Computed values

crystal, symmetry, system, functional, remark, result
"Ni(EtCp)2 adsorbed on hydroxylated α-Al2O3(0001), with 15.3 bridging OH per nm²", -, "molecular adsorption, coverage 0.73 nm⁻²", r2SCAN+rVV10, -, "E_def(surface) 0.02 eV; adsorbate deformation energy 0.04 eV; interaction energy (E_int) of the distorted fragments, adsorbate and surface -1.05 eV; E_ads,nl (nonlocal dispersion part of the adsorption energy) -0.63 eV"
4H-SiC, -, "Be_Si-Hᵢ pair, 4H polytype, charge -1, nearly C3v symmetry, local vibrational mode: the highest of 4, mainly a stretch of C-H", DFT (r2SCAN), "rough, as the stretch pulls hard on its neighbours", change in harmonic wavenumber upon deuteration at the defect's H site -904.7 cm⁻¹; harmonic H/D frequency ratio with the defect's H replaced by D 1.374; ¹²C→¹³C isotope shift of the harmonic frequency for one C atom 1.07 Å from the defect's H -7.2 cm⁻¹
the gas-phase dissociative ionization e⁻ + PCl2(NCO) → PCl(NCO)⁺ + Cl + 2 e⁻, -, -, r2SCAN-D4//ωB97X-D3(BJ), not checked against measurements, thermochemical threshold Eth(0 K) 11.54 eV
W₅Si₃, "I4/mcm, no. 140", "nitrogen displaced off-center from the tungsten lattice site, W at the 16k position", LAK + defect scattering theory, not checked against measurements; spin-orbit coupling would change it; another form has nearly the same energy, "average residual resistivity per at.% over crystal directions, dilute limit 52.3 μΩ cm per at.%"
BN, F-43m, "O on N's site, charge 0, spin 1/2, about Td symmetry, nucleus: B with 4 N at 1.56 to 1.58 Å, 2.49 Å from the atom with the most spin, mean of 12 alike", hybrid DFT (HSE06), this charge is never the stable one; may not be the lowest state of this charge; not fully relaxed; the cell is far too small for this state; in a test radical the isotropic part was over 25% off the all-electron value, ¹¹B isotropic HFCC 0.40 MHz; A_dip(¹¹B) (A∥ = A_iso + 2A_dip) 0.34 MHz
Ru(dmpd)2 adsorbed on Ru(10-15), -, "dmpd: 2,4-dimethylpentadienyl", RPBE//rev-vdW-DF2, "the same calculation in rev-vdW-DF2 missed its lab check; some starts fell apart, so it may be short-lived", "adsorption energy ΔE_ads (exothermic negative) -1.27 eV; formation energy with Ru(s), CH₄(g) and H₂(g) as reference states 14.96 eV"
"Y-doped ferroelectric HfO₂ (Pca21, 6.25% cation substitution, 1.56% of O sites vacant for charge compensation) with dopants filling adjacent (001) cation planes one after another", -, "no applied stress or strain, modeled with a Hf₃₀Y₂O₆₃ cell", r2SCAN+rVV10, -, volumetric mass density 10.149 g/cm3; effective infrared-active mode frequency 304 cm⁻¹
"the aqueous cleavage of the Si-O bond of SiF-O at a corner of the cage Si4O6, whose other corners bear H (a cluster model of SiO2) by acid hydrolysis with H3O⁺", -, "3 further explicit waters, etchant at 1 mol/L, an alternative to the lowest path found, associative path", r2SCAN-D4/SMD//B3LYP-D4, "this method missed its lab check; probably too high, as the hydronium must stay beside the bond", largest free energy barrier at 25 °C measured from the reactants or any preceding minimum 55.5 kJ mol⁻¹
α-cristobalite SiO2(101) with 4.9 single silanols per nm², -, "etch step (*O)3Si(OH) + HF(g) + H2O(g) → (*O)2SiF(OH) + *OH + H2O(g) (HF breaking the Si-O back bond, with H2O as the proton's relay), 1.63 nm² cell", RPBE//r2SCAN+rVV10, not checked against measurements, "coadsorption energy of the two molecules before reaction (negative = bound) -0.75 eV; E_rxn, isolated reactants to isolated products 0.65 eV; minimum ΔE_rxn over the sites sampled (separated reactants → separated products) -0.12 eV; E(adsorbed products) − E(separated reactants) 0.41 eV"
"model of the native oxide film on cobalt, wurtzite CoO(0001) with bridging OH at a surface density of 5.7 nm⁻²", -, "reaction O-H* + Hf(NMe2)4 → O-Hf(NMe2)3* + HNMe2 (Hf(NMe2)4 = tetrakis(dimethylamido)hafnium) at a full inhibitor layer of butanethiol (bound by BuSH + OH* → C4H9S* + H2O; 5.7 per nm²), less one molecule per cell,, surface cell area 1.40 nm², p = 10 Pa", transition-state theory on rev-vdW-DF2//r2SCAN+rVV10, "not checked against measurements; from a constrained structure, not a true saddle; this method nearly closes the oxide's gap; with estimated vibrations", "Arrhenius Ea of the reaction from the adsorbed state at 250 °C 3.82 eV; log10 of the first-order rate constant for reaction of the adsorbed species, in s⁻¹, at 250 °C -26.9; base-10 logarithm of the reactive sticking coefficient, 250 °C -42.6"
gas-phase dissociation GaMe2(GeH3) → GaMe(GeH3) + CH3, -, -, CCSD(T)//ωB97X-D3(BJ), not checked against measurements, bond dissociation energy D_0 3.17 eV
oxygen vacancy near the a-HfO₂/a-In₂O₃ interface, -, "4-coordinated site (all In) in amorphous In₂O₃, 6.5 Å away from interface 2", hybrid DFT (HSE06), one site in one model; one charge is only metastable; the glass itself may hold the carrier; not converged with the cell's size; a lower structure may be missing; this method missed its lab check, (+2/0) charge transition level above the a-HfO₂ VBM 2.54 eV; conduction band minimum of amorphous HfO₂ minus the (+2/0) charge transition level 3.02 eV